Calculated properties

r2SCAN+rVV10 predicts that a surface Ru atom (bonded to H, 6 Al and 4 Ru, and to C of the adsorbate; 0.1 Å above the adsorbate-free surface's top heavy atom; one of 2 alike) beside reacted Ru(EtCp)2 (split into C14H17Ru (on Al and Ru) and H (on Ru)) on pristine RuAl (110) facet (coverage 1.00 per nm²) (remark: other products may be lower) has a bond length d(Ru-H) of 2.01 Å, a min. Ru-Al bond distance of 2.55 Å, a Ru-Al bond length (max) of 2.65 Å, a minimum Ru–Ru bond length of 3.00 Å, a longest Ru–Ru bond length of 3.05 Å and a bond length between surface Ru and adsorbate C of 2.29 Å.
r2SCAN+rVV10 gives a surface Ru atom (bonded to H and 9 Ru, and to O of the adsorbate; level with the adsorbate-free surface's top heavy atom; one of 3 alike) beside adsorbed atomic O on Ru(0001), with a full layer of H in fcc hollows (coverage 0.99 per nm²) (remark: at best metastable, as a reacted form is lower; a bond of the surface opens) a bond length d(Ru-H) of 1.88 Å, a minimum Ru–Ru bond length of 2.60 Å, a longest Ru–Ru bond length of 2.74 Å and a bond length between surface Ru and adsorbate O of 1.99 Å.